DFT results

* Cu2TiSe2Te in Imm2, +3% biaxial strain in the (001) plane: r2SCAN meta-GGA cell volume per atom 23.9 Å³/atom